Calculated properties

* ordered Sc<sub>0.5</sub>Ga<sub>0.5</sub>N (P-4m2, #115): GW (G0W0 from PBEsol) computed E<sub>g</sub> (direct) 3.782 eV